Zr5Zn2Sn in Fmmm, neutral zirconium vacancy (11-fold site), calculated in a cell of 32 atoms / r2SCAN / mean density of states in a window of roughly ±0.4 eV centred on EF 1.153 states/eV per atom
HfSn3S7Se in Cm, antimony substituting for sulfur (site 5 of 7), substituted fraction x = 1/14 / SevenNet-l3i5+D3(BJ) (machine-learned potential) / energy of substitution 1.70 eV
BaRuIrGe2 in I-4m2, neutral germanium vacancy, 25-site supercell, all Δμ = 0 relative to the elemental phases / PBEsol / defect formation enthalpy ΔHf 3.89 eV
UGeO4 in I41/a, (001) surface, 5.5 Å film / PBEsol+SOC / VBM depth below vacuum 4.26 eV
CrB-type ScSi / HSE06 / calculated energy gap 0.00 eV [experiment: band gap 0 eV (metallic, no gap)]
Au3Ag5In4 in P3m1, neutral indium-on-silver antisite defect (next to 12 Ag), calculated in a cell of 48 atoms / HSEsol / mean density of states in a window of roughly ±0.4 eV centred on EF 0.273 states/eV per atom
AlSb(010) surface in Cm, 9.6 Å thick / HSE06 / calculated energy gap 0.00 eV [experiment: bulk AlSb (sphalerite, F-43m): band gap 1.58 eV (300 K, indirect)]
Y3ScIr4(110) surface in P4/mmm, 9.3 Å thick / PBEsol / E_vac − EF 3.80 eV
YCoSn(100) surface in Pnma, 10.8 Å thick / EV93 / mean density of states in a window of roughly ±0.2 eV centred on EF 0.749 states/eV per atom
ordered ZrSi0.5Ge0.5O4 in I-4m2 / rigid-ion Morse (force field) / Hill shear modulus 97.81 GPa / Hill Young's modulus EH 258.9 GPa / elastic tensor component C11 477.9 GPa / elastic tensor component C12 136.8 GPa / elastic tensor component C13 135.3 GPa / elastic tensor component C33 429.2 GPa
ordered Ba3.5Sr0.5PdAu3 in Fmm2 / r2SCAN / crystallographic density Dx 7.816 g/cc / mean nearest-neighbour distance 3.177 Å / unit-cell edge length a 8.920 Å / cell length b 9.669 Å / c 24.08 Å / mean bond length at the Sr site for 7-fold coordination 3.340 Å
Ni5Ge in Cmmm, (010) surface, 10.4 Å film / HSE06 (remark: doubtful: the run may have ended in a false, metastable or unconverged electronic or spin state) / E_vac − EF 4.47 eV
ordered Ta0.75Nb0.25 in P4/mmm / mBEEF / mean density of states in a window of roughly ±0.4 eV centred on EF 1.342 states/eV per atom
Cr2AlC in R3m, vanadium substituting for chromium (site 2 of 2), substituted fraction x = 1/14 / OFR2 / energy of substitution -0.81 eV
Ca2SiS4(010) surface in Fddd, 11.9 Å thick / r2SCAN / CBM depth below vacuum 3.12 eV
MgLaCu2, (10-10) film, about 8 Å thick, with Ag for the outermost Cu / HSE03 / calculated energy gap 0.00 eV
Ca2Pt4GaSn3 in P-4m2 / r2SCAN / mean density of states in a window of roughly ±0.4 eV centred on EF 0.458 states/eV per atom
TaNb2Ge6 in C222 / PBEsol / V/N 15.8 Å³/atom
Zr5Se3S in Cm / AM05 (remark: doubtful: it includes the strain energy of another functional's geometry) / ΔE_mix vs. I4/m Zr5Se4 and I4/m Zr5S4 1.425 meV per atom
ferroelectric LiNbO3 in R3c, boron substituting for lithium, substituted fraction x = 1/8 / r2SCAN+D3(BJ) / energy of substitution 3.22 eV
Y7FeI12 in R-3 / r2SCAN / unit-cell edge length a 15.58 Å / c 10.80 Å [experiment: a = 15.351, c = 10.661 Å (single crystal, X-ray diffraction)]
TiPo(11-20) surface in P63/mmc, 5.6 Å thick / r2SCAN+D3(BJ)+SOC (remark: doubtful: it includes the strain energy of another functional's geometry) / surface energy γ 0.74 J/m2
UPd2Ga in Pnma, niobium substituting for uranium, x_Nb = 25% / PBEsol / mean density of states in a window of roughly ±0.4 eV centred on EF 1.548 states/eV per atom / near-EF spin polarization 59.10 % / total spin moment ms of the cell 6.276 μB / maximum local spin moment 1.886 μB
Li2BaMg2Si2(10-10) surface in R-3m, 3.9 Å thick / rMS-RPBEl (remark: doubtful: it includes the strain energy of another functional's geometry) / surface energy γ 0.77 J/m2